First-principles data

When Pb$_{3}$SnPd$_{8}$Ge$_{4}$ (Cm, No. 8) is calculated with LDA, the crystallographic density D$_{x}$ is 11.10 g cm⁻³, the mean nearest-neighbor separation is 2.559 angstrom, the lattice parameter a is 12.54 angstrom, the b is 7.088 angstrom, the c is 8.911 angstrom and the lattice angle β of the conventional cell is 134.7 deg.

When a (110)-oriented surface of B2 WTa (11.5 Å thick film) is calculated with PBE, the electronic density of states near the Fermi level (within about 0.2 eV) is 0.824 states/eV per atom.

When I$_\text{Se}$ (next to 3 Bi) in a sheet of Bi$_{3}$SbSe$_{3}$Te$_{3}$ (substituted fraction x = 1/6) is calculated with HSE06 (remark: doubtful), the total magnetization of the cell is 0.000 Bohr magnetons and the maximum spin magnetic moment on a single atom is 0.000 Bohr magnetons.

When V$_\text{Te}^{0}$ (next to 1 Cd and 3 Hg) in HgCd$_{3}$Se$_{2}$Te$_{2}$ (P3m1, No. 156) (supercell of 32 atoms) is calculated with HSE06+D3(BJ), the calculated largest energy gap near the Fermi level is 0.656 eV and the calculated E$_{LUMO}$ − E$_{HOMO}$ is 0.656 eV.

We ran AM05 on a (11$\bar{2}$0) thin film of nickel arsenide (≈7-Å-thick layer) and found that its electronic density of states near the Fermi level (within about 0.2 eV) is 0.608 states/eV per atom.

We ran BLYP on Hf3SiO8 (Cmmm) and found that its calculated lowest direct bandgap is 2.606 eV.

We ran PBE on S$_\text{W}^{0}$ in MoWSe$_{2}$S$_{2}$ (P$\bar{6}$m2, No. 187) (24-atom supercell, elemental reference states) (remark: doubtful: it includes the strain energy of another functional's geometry) and found that its formation energy E$_{f}$ is 5.4 eV.

When a (11$\bar{2}$0)-oriented surface of ordered In$_{0.5}$Ga$_{0.5}$As (P3m1, No. 156) (6.3 Å thick film) is calculated with r²SCAN+D4, the E$_{vac}$ − E$_{CBM}$ is 4.3 eV.

When the (0001) surface of CoNi3 (P63/mmc) (6.0 Å film) is calculated with WC, the electronic density of states near the Fermi level (within about 0.2 eV) is 1.469 states/eV per atom, the near-E$_{F}$ spin polarization is -74.71 % and the maximum spin magnetic moment on a single atom is 1.880 Bohr magnetons.

When V$_\text{O}^{0}$ (site 2 of 2) in SiCO$_{4}$ (C222$_{1}$, No. 20) (supercell of 24 atoms) is calculated with LDA, the calculated largest energy gap near the Fermi level is 5.711 eV and the calculated E$_{LUMO}$ − E$_{HOMO}$ is 5.711 eV.

We ran LDA on a (10$\bar{1}$0)-oriented surface of Mg$_{2}$Li (R32, No. 155) (6.3 Å thick film) (remark: doubtful: it includes the strain energy of another functional's geometry) and found that its surface energy σ is 0.8 J/m2.

When a (100)-oriented surface of HfCo$_{2}$Si$_{2}$ (I4/mmm, No. 139) (7.4 Å thick film) is calculated with r2SCAN, the electronic density of states near the Fermi level (within about 0.2 eV) is 0.842 states/eV per atom.